First-principles data

When adsorption of AsH3 on Ta-terminated θ-TaN(0001) (bare) (coverage 1.12 per nm², reacted: split into AsH (on Ta) and 2 × H (on Ta), 2 As-H bonds opened) is calculated with RPBE (remark: the same calculation in r2SCAN+rVV10 missed its lab check; the surface is metastable, as it has a lower form), the reactive adsorption energy from the gas (negative if exothermic) is -4.72 eV.
When a Ga atom (bonded to 4 O at 1.80 to 1.89 Å) (the higher in coupling of 2 such) in amorphous InGaZnO4 cooled from the melt at 270 K/ps (quenched sample no. 5, free of defects) is calculated with HSE06 on r2SCAN geometries (remark: such values missed their lab check; a learned potential made the glass; the sign means little, as η is near 1), the C_Q (e²qQ/h) of ⁷¹Ga is 17.9 MHz.
When the band of the O-H stretch of hydrogen-bonded OH bonded to Si (the highest in wavenumber of 3 such; one mode per cell) at the reacting site before the step O-H* + HfCl4 → O-HfCl3* + HCl on a-SiO2 surface at a coverage of 4.1 OH/nm² (simulation cell of 1.5 nm²) is calculated with r2SCAN+rVV10 (remark: not checked against measurements; one small patch, and a learned potential made the glass), the per-cell infrared absorption intensity for light polarized normal to the surface is 7.7 km/mol.
When a surface Mo atom (bonded to H, O and 10 Mo, and to S of the adsorbate; 1.1 Å below the adsorbate-free surface's top heavy atom) beside reacted H2S (split into SH (on Mo) and H (on Mo)) on Mo(110) with one threefold-site O atom per two top-layer Mo atoms (2×1 periodicity) (coverage 0.89 × 10¹⁴ cm⁻²) is calculated with PBEsol ΔSCF on r2SCAN+rVV10 geometries (remark: other products may be lower), the Mo 3d5/2 core-level binding energy (CLBE, Fermi-level reference, aligned to one measured peak) is 228.11 eV and the Mo 3d5/2 BE shift from the substrate signal is 0.22 eV.
We ran RPBE//rev-vdW-DF2 on CH3CC on Ru(0001) with 3.9 preadsorbed N atoms per nm² (A = 1.02 nm²) (remark: the same calculation in rev-vdW-DF2 missed its lab check on clean surfaces; the search may have missed a lower arrangement of the layer) and found that its E_f (vs. CH4(g), H2(g)) is 3.89 eV and its change in adsorption energy relative to the clean surface (positive = weaker binding) is 0.65 eV.
When an N atom (in C8H23N4Ti; bonded to 2 C and Ti, and to W of the surface; one of 3 alike) of reacted Ti(NMe2)4 (split into C8H23N4Ti (on W) and H (on W)) on pristine tungsten (110) substrate (coverage 0.88 × 10¹⁴ cm⁻²) is calculated with RPBE ΔSCF on r2SCAN+rVV10 geometries (remark: not checked against measurements; other products may be lower), the N 1s BE shift vs. N bonded to 2 C and Ti in Ti(NMe2)4(g) (adsorbate-free surface WF added) is 0.75 eV.
When C(O) in MgO (lowest-energy configuration for each charge state) is calculated with r2SCAN meta-GGA (remark: not checked against measurements), the defect relaxation volume in charge state -2 at E_F = E_VBM is 15.6 Å³, the V_rel (q = -2, E_F = CBM) is -4.0 Å³, the strain derivative of the defect formation energy, dE_f/dε, for biaxial tension in the (001) plane, q = -2, E_F at the VBM is -225 meV/% and the strain derivative of the defect formation energy under uniaxial tension along [110], charge state -2, Fermi level at the VBM is -107 meV/%.
When a free-standing (011) film of 8 cation layers cut from antipolar orthorhombic (Pbca) HfO2 (indexed on a 10.0 × 5.2 × 5.0 Å cell, with 3 H2O taken up on each face per 72 Å² cell) is calculated with r2SCAN+rVV10 (remark: not checked against measurements; sensitive to the arrangement of H; the k-mesh can miss a band edge), the average bulk-based EA of the two surfaces is 2.08 eV.
When the etch step F2(g) → F (on a further Si and a further Si) + F (on the site's neighbour Si), with the surface's Si-Si parted (the first reaction of F2 near the Si-Si dimer bond of (*O)2(*SiF)SiF; O inserted in two of its back bonds) on fluorine-passivated Si(100)-2×1 surface with one fluorine atom on each dimer atom (in-plane cell area of 1.18 nm²) is calculated with transition-state theory on r2SCAN+rVV10 (remark: this method missed its lab check on barriers; another bond may react more easily), the log10(r/s⁻¹) for barrier crossing per vacant site from the gas at 1 Torr and 250 °C is 4.4 and the log10(r/s⁻¹) for barrier crossing per vacant site from the gas at 1 Torr and 600 °C is 4.2.
We ran PBEsol ΔSCF on r2SCAN+rVV10 geometries on an O atom (in C5MoO5; bonded to C, and to Co of the surface; one of 2 alike) of reacted Mo(CO)6 (split into C5MoO5 (on Co) and CO (on Co)) on pristine cobalt (0001) substrate (coverage 1.19 × 10¹⁴ cm⁻²) (remark: not checked against measurements; other products may be lower) and found that its chemical shift ΔE_b of the O 1s photoelectron line against C-bonded O in Mo hexacarbonyl vapour, on adding the substrate's work function before adsorption is -3.56 eV.
We ran transition-state theory on optB88-vdW//r2SCAN+rVV10 on the reaction O-H* + MoO2Cl2 → O-MoO2Cl* + HCl at a full inhibitor layer of trimethoxy(propyl)silane (bound by Si(nPr)(OMe)3 + H* → SiC5H13O2* + CH4O; 1.8 per nm²) on O-covered TiN(111) (1 ML O in the sites the next N layer would occupy), 1/3 of the O carrying H (1.62 nm² surface unit cell, gas-phase pressure of 10 Pa) (remark: not checked against measurements; from a constrained structure, not a true saddle; other bonds change too; the products lie above the transition state; with estimated vibrations) and found that its log10 of the reactive uptake coefficient at 400 °C is -2.6.
We ran r2SCAN ΔSCF on r2SCAN+rVV10 geometries on an Al atom (bonded to 3 C, and to N of the surface) of intact adsorbed AlEt3 on amorphous Si3N4 with 4.3 NH2 and 4.3 NH per nm² (coverage 0.86 per nm²) (remark: its lab check passed, but had no case like this; one small patch, and a learned potential made the glass; the surface is metastable, as it has a lower form; its calibration, in a metal, may not carry over) and found that its BE(Al 2p3/2) relative to E_vac of the surface prior to adsorption (single-line experimental calibration) is 75.72 eV.